Crystal  Symmetry  System  Method  Remark  Result  lab value
InSnSeS  R3m, No. 160  -  PBEsol  -  Debye temperature from elastic constants 158.9 K  -
ZnMgTlBO3Br2  R3, No. 146  -  vdW-DF-cx  -  heat of formation -1.92 eV atom⁻¹  -
La3CdO  Pm-3m, No. 221  -1% uniaxial strain along [110]  HSE12s  doubtful  DOS within ~0.2 eV of E_F 0.567 states/eV per atom  -
NiCrSe2  P-31m, No. 162  -  LDA  not the ground state  average volume per atom 15.0 Å³ per atom  -
molybdenum monoarsenide (MoAs)  P-6m2, No. 187  -3% uniaxial strain along [0001]  PBEsol+DMFT  -  maximum PM-phase persistent d-shell moment 0.097 Bohr magnetons; highest instantaneous on-site magnetic moment of the d electrons 1.746 Bohr magnetons; quasiparticle mass enhancement 1.111  -
Ga4GeO4  I-4  -  PBEsol  -  bulk modulus B_0 77 GPa  -
AlZnCuBa  R3m, No. 160  -  PBEsol  -  average volume per atom 23.2 Å³ per atom  -
YCaSe2  R-3m, No. 166  -  PBEsol  -  average volume per atom 23.8 Å³ per atom  -
BaMg2Sb2O8  R-3  -  r2SCAN+D3(BJ)-ATM  -  heat of formation -2.21 eV atom⁻¹  -
RaPbSe2  R-3m  -  optB88-vdW  -  directionally averaged hole effective mass (harmonic mean) 0.567 mₑ  -
CaGe3S4  Pm, No. 6  -1.2% biaxial strain in the (010) plane  HSE06  -  calculated electronic band gap 1.02 eV  -
IrAg2Cu3  P2/m  -  r²SCAN  without LO-TO splitting  highest-frequency Γ mode without LO–TO splitting 231 cm⁻¹  -
HfZnAl2  P4/mmm  -  r²SCAN  -  300 K lattice-scattering resistivity in the basal plane 6.684 micro-ohm cm; 300 K lattice-scattering resistivity along c 5.662 micro-ohm cm; EPC constant λ 0.187; electronic MFP λ_e (T = 300 K) 23.54 nm  -
IrLiS2  P3m1, No. 156  -  r²SCAN  -  directionally averaged hole effective mass (harmonic mean) 0.987 mₑ  -
AlInSb2  R3m, No. 160  +1.5% biaxial strain in the (0001) plane  r²SCAN  -  average volume per atom 33.0 Å³ per atom  -
MoSi2-type Zr2Pd  I4/mmm  -  r²SCAN  without LO-TO splitting  highest-frequency Γ mode without LO–TO splitting 231 cm⁻¹  -
ZnSr2O2Br2  C2/m, No. 12  -1% biaxial strain in the (100) plane  PBEsol  -  elastic strain energy 0.917 meV/atom; half-trace of the in-plane stress tensor (compression negative) -0.703 GPa  -
germanium(II) selenide (GeSe)  R-3m, No. 166  -  rVV10  -  minimum optical phonon frequency ω_min at the Γ point (imaginary modes negative) 53.00 cm⁻¹  -
ZnSr2BaSi2O8  P-3m1, No. 164  -1.5% biaxial strain in the (11-20) plane  TM  -  average volume per atom 12.9 Å³ per atom  -
PbZr2Ba3O9  P-3m1, No. 164  -  r²SCAN  -  heat of formation -3.04 eV atom⁻¹  -
Zn4Au4InMgBa2  C2/m, No. 12  -  vdW-DF3-opt1  -  DOS within ~0.4 eV of E_F 0.440 states/eV per atom  -
Au2Cs3I  Immm, No. 71  -  HSE06  -  minimum optical phonon frequency ω_min at the Γ point (imaginary modes negative) 26.78 cm⁻¹  -
silver indium ditelluride (AgInTe2)  I-42d, No. 122  -  PET-OMAD-S (machine-learned potential)  -  heat of formation -0.21 eV atom⁻¹  formation enthalpy -123 kJ/mol
NbRu2Pt  P4/mmm  -  LAK  -  heat of formation -0.46 eV atom⁻¹  -